Computed values

[CHGNet 0.3.0 (machine-learned potential)] HfTa3 (space group Cmmm, #65), under uniaxial strain of +3% in the [001] direction: strain energy per atom = 4.328 meV/atom, stress along the uniaxial loading direction (positive for tension) = 2.651 GPa